Calculated properties

rock-salt titanium carbide, point defect La(Ti), 1 of 16 replaced by PBEsol => substitution energy 6.80 eV
ilmenite cadmium metastannate, point defect S(O), 1 of 24 replaced by r²SCAN+D3(BJ)-ATM (remark: doubtful: it includes the strain energy of another functional's geometry) => substitution energy 2.75 eV
RhMn3La2P4 [P-4m2], point defect Cu(Mn) (site 3 of 3), 1 of 9 replaced by PBEsol => substitution energy 0.82 eV
Mg2GaAl3O8 [R3m], P substituting for O (next to 3 Al and 1 Mg), 1 in 32 by r²SCAN => substitution energy 9.33 eV